With r2SCAN+rVV10, we obtain for tetragonal WAsBi in I4/mmm (on the lattice of WSbBi) a density of states within about 0.2 eV of the Fermi level of 0.660 states/eV per atom.